harmonic transition-state theory on RPBE//rev-vdW-DF2 gives the reaction Ru(C2H5)Cp(CO)* → RuCp(CO)* + C2H5* on Ru(10-11) (remark: a bond is so stretched that an adsorbate may be little more than its pieces; the barrier may be far too high, as the path may not begin at the reactant's lowest pose; the path may not begin at the reactant's pose) a log10 k_fwd (s⁻¹) at 200 °C of -0.1, a log10 k_fwd (s⁻¹) at 300 °C of 1.9 and a log10 k_fwd (s⁻¹) at 400 °C of 3.4. harmonic transition-state theory on r2SCAN+rVV10//rev-vdW-DF2 gives the surface reaction CH3C(C)CH2(ads) + O(ads) → CH3C(C)CH(ads) + OH(ads) on Mo(110) (remark: the same calculation in rev-vdW-DF2 missed its lab check on barriers) a log10 of the forward rate constant in s⁻¹ at 200 °C, per site at unit coverages of 0.1, a log10 of the forward rate constant in s⁻¹ at 300 °C, per site at unit coverages of 2.4, a log10 of the forward rate constant in s⁻¹ at 400 °C, per site at unit coverages of 4.0 and a lg(k_rev/s⁻¹) at 300 °C, site-normalised, unit coverages of 6.4. harmonic transition-state theory on r2SCAN+rVV10//rev-vdW-DF2 predicts that the decomposition of surface-bound SiCl2(CH3)2 to surface-bound SiCl(CH3)2 and chlorine adatom on Ir(111) (remark: the same calculation in rev-vdW-DF2 missed its lab check on barriers) has a log10 k_fwd (s⁻¹) at 200 °C of 6.8, a log10 k_fwd (s⁻¹) at 300 °C of 7.7, a log10 k_fwd (s⁻¹) at 400 °C of 8.3, a lg(k_rev/s⁻¹) at 300 °C, site-normalised, unit coverages of -4.1 and a log₁₀ of the surface reaction probability per collision from the gas phase at 300 °C of -2.2. harmonic transition-state theory on rev-vdW-DF2 gives MoOI2_ads → MoOI_ads + I_ads on silicon-terminated tetragonal MoSi2(112) (remark: this method missed its lab check on barriers; the surface itself rearranges; no saddle, as the path falls straight to the products) a log10 k_fwd (s⁻¹) at 200 °C of 13.0, a log10 k_fwd (s⁻¹) at 300 °C of 13.1, a log10 k_fwd (s⁻¹) at 400 °C of 13.1 and a lg(k_rev/s⁻¹) at 300 °C, site-normalised, unit coverages of 9.2. harmonic transition-state theory on RPBE//rev-vdW-DF2 predicts that the reaction Rh(cod)(Cp)* + H* → Rh(cod)* + CpH* on Rh(211) (cod: 1,5-cyclooctadiene) (remark: the saddle is only one stage's, and another may be higher; a lower path, on which other bonds change too, may exist; DFT didn't follow the whole path) has a log10 of the forward rate constant in s⁻¹ at 200 °C, per site at unit coverages of 5.0, a log10 of the forward rate constant in s⁻¹ at 300 °C, per site at unit coverages of 6.5, a log10 of the forward rate constant in s⁻¹ at 400 °C, per site at unit coverages of 7.4 and a lg(k_rev/s⁻¹) at 300 °C, site-normalised, unit coverages of -12.1. harmonic transition-state theory on rev-vdW-DF2 predicts that the decomposition of surface-bound CH3C(O)CH2O to surface-bound CH3C(CH2)O and oxygen adatom on Cu(111) (remark: this method missed its lab check on barriers) has a log10 k_fwd (s⁻¹) at 200 °C of 2.4, a log10 k_fwd (s⁻¹) at 300 °C of 4.2, a log10 k_fwd (s⁻¹) at 400 °C of 5.4 and a lg(k_rev/s⁻¹) at 300 °C, site-normalised, unit coverages of 6.4. harmonic transition-state theory on optB88-vdW//rev-vdW-DF2 predicts that the reaction WCl4* → WCl3* + Cl* on W(110) (remark: the same calculation in rev-vdW-DF2 missed its lab check on barriers; further bonds break past the saddle) has a log10 k_fwd (s⁻¹) at 200 °C of 12.5, a log10 k_fwd (s⁻¹) at 300 °C of 12.5, a log10 k_fwd (s⁻¹) at 400 °C of 12.6 and a lg(k_rev/s⁻¹) at 300 °C, site-normalised, unit coverages of 7.9.